{"formula": "trigonal MgCdTe2", "sg": "P3m1", "xc": "GGA-PBEsol", "hole effective mass (harmonic mean over directions) [mₑ]": 0.293}
{"formula": "Ag2PbO2", "sg": "C2/c", "case": "-3% biaxial strain in the (001) plane", "xc": "GLLB-SC", "remark": "doubtful", "hole effective mass (harmonic mean over directions) [mₑ]": 1.017}
{"formula": "orthorhombic W3MoS8", "sg": "Imm2", "case": "+2% biaxial strain in the (010) plane, other dimensions held", "xc": "GFN1-xTB (tight binding)", "hole effective mass (harmonic mean over directions) [mₑ]": 0.797, "strain energy E_s [meV per atom]": 9.516, "mean in-plane stress σ_∥ (positive = tensile) [GPa]": 4.273}
{"formula": "cubic K3InCl6", "sg": "Fm-3m", "case": "at 4.5 GPa", "xc": "LAK", "remark": "doubtful", "hole effective mass (harmonic mean over directions) [mₑ]": 1.716}
{"formula": "Li8S3O", "sg": "Pm-3m", "xc": "GGA-PBEsol", "hole effective mass (harmonic mean over directions) [mₑ]": 0.765}
{"formula": "SbSBr", "sg": "Pnma", "case": "+2% biaxial strain in the (010) plane", "xc": "PBE+D3(BJ)", "hole effective mass (harmonic mean over directions) [mₑ]": 0.814, "strain energy E_s [meV per atom]": 2.290, "mean in-plane stress σ_∥ (positive = tensile) [GPa]": 0.722}
{"formula": "sinoite (disilicon dinitride oxide)", "case": "+2.4% biaxial strain in the (010) plane, other dimensions held", "xc": "GGA-PBE", "hole effective mass (harmonic mean over directions) [mₑ]": 1.916, "strain energy E_s [meV per atom]": 13.15, "mean in-plane stress σ_∥ (positive = tensile) [GPa]": 7.209}
{"formula": "CdTeMoO6", "case": "atomically thin sheet", "xc": "GGA-PBEsol", "remark": "doubtful", "hole effective mass (harmonic mean over directions) [mₑ]": 4.511}